DFT results

compound  symmetry  functional  result
monoclinic Sr2ZnPBi  P21/m, monoclinic  M06-SX  calculated smallest direct gap 0.845 eV
trigonal PdAuSb2  P-3m1, trigonal  HISS  volume 21.9 Å³/atom